Computed values

Q: What does DFT (r2SCAN) give for monoclinic intermetallic Ba3SrCa4Sn4 [Pm, no. 6]?
A: The directional harmonic mean hole mass ⟨1/m_h*⟩⁻¹ is 0.432 m_0 and the ΔH_mix relative to BaCaSn (Pnma) and SrCaSn (Pnma) is 2.862 meV/atom.

Q: What does WC give for rhombohedral intermetallic SrCaSn6 [R-3m, no. 166]?
A: The average DOS within approximately ±0.4 eV of the Fermi level is 0.445 states/eV per atom.

Q: What does DFT (r2SCAN) give for triclinic Ga3Al5In4P6As6 [P1, no. 1]?
A: The average distance from Al to its 4 nearest neighbors is 2.426 Å.

Q: What does optB88-vdW give for the hexagonal Pd6Ge2Sb(10-10) surface [P-62m, no. 189] (18.5 Å film)?
A: The WF is 4.58 eV.

Task: estimate the MACE-MPA-0 (machine-learned potential) result for hexagonal titanium chromium aluminum carbide TiCrAlC [P-6m2, no. 187].
Answer: C44 114.9 GPa, Poisson's ratio from the Hill-averaged bulk and shear moduli 0.228, longitudinal sound speed in the polycrystalline material 8.000 km/s, polycrystalline shear wave velocity 4.746 km/s and elastic Debye temperature θ_D 675.9 K

Q: What does HSEsol give for the hexagonal lanthanum rhodium germanide LaRhGe(11-20) surface [P6_3/mmc, no. 194] (4.2 Å film) (remark: doubtful: it includes the strain energy of another functional's geometry)?
A: The surface formation energy is 1.29 J/m2.

Task: estimate the WC result for a neutral W vacancy in Co2WSi3 [P-4m2] (24-atom cell, from the pure elements) (remark: doubtful: it includes the strain energy of another functional's geometry).
Answer: E_f 2.38 eV

Task: estimate the DFT (r2SCAN) result for a neutral W vacancy (next to 8 W) in tetragonal intermetallic TiTa2W5 [I4/mmm, no. 139] (32-atom cell).
Answer: average DOS within approximately ±0.4 eV of the Fermi level 0.851 states/eV per atom